Calculated properties

Formula; Case; Functional; Remark; Result
borosilicate glass (BSG) with 4 B atoms per 15 Si atoms (Si30B8O72 cell); reaction B-O + NH3 → B-NH2 + H-O of one molecule with one B-O bond, attack on B with 3 O ligands, at one bond of length 1.37 Å selected for a low TS, leaving O attached to 1 B and 1 Si at 124° relative to the bond; transition-state theory on r2SCAN+rVV10; "not checked against measurements; the glass is a bond-switching model; no tunnelling or back reaction"; decadic logarithm of the kinetic prefactor in s⁻¹ with the zero-point vibrational term at 900 °C 13.4
SiN:H (amorphous, H content 20 at.%, model Si44N62H26); reaction Si-H + CH3OH → Si-OCH3 + H2 of one molecule with one Si-H bond, r(Si–H) = 1.49 Å, one bond selected for low E_product, attacked Si CN = 1 (H) + 3 (N), leaving H CN = 1 (Si); transition-state theory on r2SCAN+rVV10; "not checked against measurements; the glass is a bond-switching model; no tunnelling or back reaction"; "decadic logarithm of the kinetic prefactor in s⁻¹ with the zero-point vibrational term at 25 °C 13.3; log10 of the reaction rate constant k in s⁻¹ at 400 °C, starting from the molecular precursor state beside the bond -3.3; lg r at 400 °C (reaction frequency r per bond in s⁻¹, gas uptake equilibrated at 1 bar) -5.9; decadic logarithm of the kinetic prefactor in s⁻¹ with the zero-point vibrational term at 400 °C 12.4; log10 of the reaction rate constant k in s⁻¹ at 900 °C, starting from the molecular precursor state beside the bond 3.1; lg r at 900 °C (reaction frequency r per bond in s⁻¹, gas uptake equilibrated at 1 bar) -1.4"
Si32P4O74 model of phosphosilicate glass with one phosphorus atom per eight silicon atoms; reaction P=O + HF → P(F)-OH of one molecule with one P=O bond, at one 1.45 Å bond picked for a low product, with the attacked P bonded to 4 O, and the double bond's O to 1 P; transition-state theory on r2SCAN+rVV10; "not checked against measurements; the glass is a bond-switching model; no tunnelling or back reaction"; decadic logarithm of the kinetic prefactor in s⁻¹ with the zero-point vibrational term at 900 °C 12.5
fluorosilicate glass (SiOF) with 7% F (modelled as Si36F8O68); reaction Si-F + HCl → Si-Cl + HF of one molecule with one Si-F bond, at one 1.57 Å bond picked as typical, with the attacked Si bonded to 1 F and 3 O, and the leaving F to 1 Si; transition-state theory on r2SCAN+rVV10; "not checked against measurements; the glass is a bond-switching model; no tunnelling or back reaction"; "decadic logarithm of the kinetic prefactor in s⁻¹ with the zero-point vibrational term at 25 °C 11.9; log10 of the reaction rate constant k in s⁻¹ at 400 °C, starting from the molecular precursor state beside the bond -3.3; lg r at 400 °C (reaction frequency r per bond in s⁻¹, gas uptake equilibrated at 1 bar) -6.1; decadic logarithm of the kinetic prefactor in s⁻¹ with the zero-point vibrational term at 400 °C 11.3; log10 of the reaction rate constant k in s⁻¹ at 900 °C, starting from the molecular precursor state beside the bond 2.7; lg r at 900 °C (reaction frequency r per bond in s⁻¹, gas uptake equilibrated at 1 bar) -1.1"
organosilicate glass (SiCOH) with one methyl group to three Si (modelled as Si30C10O55H30); reaction Si-O + HCl → Si-Cl + H-O of one molecule with one Si-O bond, at one 1.63 Å bond picked for a low product, with the attacked Si bonded to 3 O and 1 C, and the leaving O to 2 Si at an angle of 151° to the bond; transition-state theory on r2SCAN+rVV10; "not checked against measurements; the glass is a bond-switching model; rough, as the saddle's unstable mode wasn't resolved; no tunnelling or back reaction"; decadic logarithm of the kinetic prefactor in s⁻¹ with the zero-point vibrational term at 900 °C 12.0
silicon-rich hydrogenated amorphous silicon nitride (SiN:H) with 13% H (modelled as Si52N56H16); reaction Si-H + H2O → Si-OH + H2 of one molecule with one Si-H bond, at one 1.49 Å bond picked for a low transition state, with the attacked Si bonded to 1 H, 2 N and 1 Si, and the leaving H to 1 Si; transition-state theory on r2SCAN+rVV10; "not checked against measurements; the glass is a bond-switching model; no tunnelling or back reaction"; decadic logarithm of the kinetic prefactor in s⁻¹ with the zero-point vibrational term at 900 °C 13.4
non-crystalline silicon oxycarbide containing 9 atom % C but no H (simulation cell Si42C10O64); reaction Si-C + HF → Si-F + H-C of one molecule with one Si-C bond, one typical bond, r(Si–C) = 1.89 Å, CN(attacked Si) = 2 O + 2 C, CN(leaving C) = 4 Si, θ at C = 82°, 112°, 120° relative to the bond; transition-state theory on r2SCAN+rVV10; "not checked against measurements; the glass is a bond-switching model; no tunnelling or back reaction"; decadic logarithm of the kinetic prefactor in s⁻¹ with the zero-point vibrational term at 900 °C 12.0
Si2N2O with an amorphous structure; reaction Si-N + H2O → Si-OH + H-N of one molecule with one Si-N bond, representative scissile bond of 1.75 Å, attacked Si center 4-fold coordinated by N, departing N 3-fold by Si, angled 90° and 151° from that bond; transition-state theory on r2SCAN+rVV10; "not checked against measurements; a learned potential made the glass; other bonds change too; includes the molecule's move from another atom, where it may react more easily; no tunnelling or back reaction"; "decadic logarithm of the kinetic prefactor in s⁻¹ with the zero-point vibrational term at 25 °C 13.6; log10 of the reaction rate constant k in s⁻¹ at 400 °C, starting from the molecular precursor state beside the bond -4.3; decadic logarithm of the kinetic prefactor in s⁻¹ with the zero-point vibrational term at 400 °C 13.2; log10 of the reaction rate constant k in s⁻¹ at 900 °C, starting from the molecular precursor state beside the bond 3.0; decadic logarithm of the kinetic prefactor in s⁻¹ with the zero-point vibrational term at 900 °C 13.1"
non-crystalline SiO2 with 1 mol of OH per 6 mol of Si (simulation cell Si36O75H6); reaction Si-OH + NH3 → Si-NH2 + H2O of one molecule with one Si-OH bond, for cleavage of one typical Si–O bond of length 1.61 Å, Si center bound to 4 O, departing O bound to 1 H and 1 Si, Si–O–H angle 119°; transition-state theory on r2SCAN+rVV10; "not checked against measurements; the glass is a bond-switching model; no tunnelling or back reaction"; "decadic logarithm of the kinetic prefactor in s⁻¹ with the zero-point vibrational term at 25 °C 14.5; log10 of the reaction rate constant k in s⁻¹ at 400 °C, starting from the molecular precursor state beside the bond 0.9; lg r at 400 °C (reaction frequency r per bond in s⁻¹, gas uptake equilibrated at 1 bar) -4.6; decadic logarithm of the kinetic prefactor in s⁻¹ with the zero-point vibrational term at 400 °C 13.7; log10 of the reaction rate constant k in s⁻¹ at 900 °C, starting from the molecular precursor state beside the bond 6.1; lg r at 900 °C (reaction frequency r per bond in s⁻¹, gas uptake equilibrated at 1 bar) -0.2"
SiO2 with an amorphous structure; reaction Si-O + HF → Si-F + H-O of one molecule with one Si-O bond, one bond selected for low E_TS, r = 1.62 Å, CN(attacked Si) = 4 O, CN(leaving O) = 2 Si, θ(Si–O–Si) = 128°; transition-state theory on r2SCAN+rVV10; "not checked against measurements; a learned potential made the glass; the highest of 2 saddles; no tunnelling or back reaction"; decadic logarithm of the kinetic prefactor in s⁻¹ with the zero-point vibrational term at 900 °C 12.0
porous organosilicate glass (SiCOH) with two methyl groups to three Si (modelled as Si27C18O45H54); reaction Si-CH3 + H2 → Si-H + CH4 of one molecule with one Si-CH3 bond, at one 1.83 Å bond picked as typical, with the attacked Si bonded to 3 O and 1 C, and the leaving C to 3 H and 1 Si at angles of 110°, 110° and 112° to the bond; transition-state theory on r2SCAN+rVV10; "not checked against measurements; the glass is a bond-switching model; other bonds change too; no tunnelling or back reaction"; decadic logarithm of the kinetic prefactor in s⁻¹ with the zero-point vibrational term at 900 °C 9.0
organosilicate glass (SiCOH) with one methyl group to each Si (modelled as Si22C22O33H66); reaction Si-O + H2 → Si-H + H-O of one molecule with one Si-O bond, at one 1.63 Å bond picked as typical, with the attacked Si bonded to 3 O and 1 C, and the leaving O to 2 Si at an angle of 133° to the bond; transition-state theory on r2SCAN+rVV10; "not checked against measurements; the glass is a bond-switching model; no tunnelling or back reaction"; decadic logarithm of the kinetic prefactor in s⁻¹ with the zero-point vibrational term at 900 °C 10.6